Calculated properties

## Sn3Zn6In2Sr4Ge5 (Fmm2), biaxial ε∥ = +0.75%, (001) plane
HSE results
calculated band gap: 0.00 eV

## ZnHgMg2S4 (P3m1)
TPSS results
calculated band gap: 1.28 eV

## PbIr (Cmcm)
r²SCAN+SOC results
calculated band gap: 0.00 eV

## SrCaFeH6 (F-43m)
HSE results
calculated band gap: 3.88 eV

## bcc wolfram, ε_[110] = -1.5%, uniaxial
r²SCAN results
calculated band gap: 0.00 eV
experiment: unstrained W (Im-3m): band gap 0 eV (a metal, no gap)

## Sc4InN5 (I4/m), biaxial ε∥ = +0.75%, (001) plane
PBE0 results
calculated band gap: 2.69 eV

## Zn2SiO4-V (Imma), -3% biaxial strain in the (001) plane
HLE16 results
calculated band gap: 3.95 eV
experiment: unstrained Zn2SiO4 (willemite, R-3): band gap 5.4 eV

## La4SbP2Se (P2/m)
r²SCAN+SOC results
calculated band gap: 0.00 eV